Calculated properties

With SevenNet-0 (machine-learned potential), we obtain for Ge2 Pb1 Sn3 (I$\bar{4}$m2) a bulk elastic modulus of 36 GPa. With MACE-MPA-0 (machine-learned potential), we obtain for the Sc-Zr-Cu compound Sc$_{2}$Zr$_{2}$Cu (I4/mmm) a bulk elastic modulus of 67 GPa. Calculations on CaBi2O6 (P-31m) with MACE-MPA-0 (machine-learned potential) yield a bulk elastic modulus of 80 GPa. With rVV10, we obtain for F6 In1 Sb1 V1 (P3) a bulk elastic modulus of 23 GPa. With PBEsol, we obtain for Ba1 Ge2 O5 (P$\bar{1}$) a bulk elastic modulus of 90 GPa. Calculations on C2 Sb1 Sc4 Sn1 (P$\bar{6}$m2) with PBEsol yield a bulk elastic modulus of 103 GPa. With PBEsol, we obtain for LaTaAsO (P4/nmm) a bulk elastic modulus of 106 GPa. Calculations on Be1 Cd2 S1 Se2 (P3m1) with PBEsol yield a bulk elastic modulus of 60 GPa. Calculations on hafnium zinc aluminum oxide (Hf$_{4}$ZnAlO$_{2}$) (P$\bar{6}$m2) with PBEsol (remark: doubtful: it relaxed to a cell whose proportions differ from the given one's by over 8%) yield a bulk elastic modulus of 151 GPa. With PET-OMat-S (machine-learned potential), we obtain for nickel indium antimonide (Ni$_{2}$InSb) (P$\bar{6}$m2) a bulk elastic modulus of 107 GPa. Calculations on TiPdNiAu (I-4m2) with EAM (force field) yield a bulk elastic modulus of 137 GPa. Calculations on As1 Bi1 Pb2 Sb2 Zn2 (P1) with PET-MAD-S 1.6 (machine-learned potential) yield a bulk elastic modulus of 44 GPa. With WC, we obtain for lithium scandium tantalum oxide (LiSc$_{2}$TaO$_{6}$) (R3) a bulk elastic modulus of 121 GPa. With r2SCAN, we obtain for Al1 B1 Ga3 Sb5 (Imm2) a bulk elastic modulus of 60 GPa. With HSE06, we obtain for Ir2ZnAl (P4/mmm) a bulk elastic modulus of 240 GPa. Calculations on Cd1 Mg3 S3 Se1 (Cm) with PET-OMAD-S (machine-learned potential) yield a bulk elastic modulus of 54 GPa. Calculations on strontium indium tin oxide (SrIn$_{2}$SnO$_{6}$) (R3) with SevenNet-l3i5 (machine-learned potential) yield a bulk elastic modulus of 127 GPa. Calculations on L10 TaIr with PET-MAD-S 1.6 (machine-learned potential) yield a bulk elastic modulus of 218 GPa. Calculations on MgCd4Te5 (R3m) with PBEsol yield a bulk elastic modulus of 40 GPa. With PBEsol, we obtain for YPd6Sb (P4/mmm) a bulk elastic modulus of 162 GPa. Calculations on C1 Mo1 Si1 Ti1 (Pmm2) with PET-MAD-S 1.6 (machine-learned potential) yield a bulk elastic modulus of 183 GPa. With PET-MAD-S 1.6+D3(BJ) (machine-learned potential), we obtain for cadmium zinc telluride (Cd$_{4}$ZnTe$_{5}$) (R3m) a bulk elastic modulus of 41 GPa. With PBEsol, we obtain for Ba2CuNiGe6 (Amm2) a bulk elastic modulus of 75 GPa. Calculations on Ge1 Mg2 Se6 Ti1 (R3) with PET-OMAD-S (machine-learned potential) yield a bulk elastic modulus of 61 GPa.